Simulation summary

formula & case & theory & remark & min E_seg vs. substitutional solute in bulk NiSi (E_seg < 0: segregation favored) [eV] \\
\hline
Ru substituting for Ni at the (110) twin boundary in MnP-type NiSi & one solute atom per 0.68 nm² & DFT-PBEsol & not checked against measurements & -0.13 \\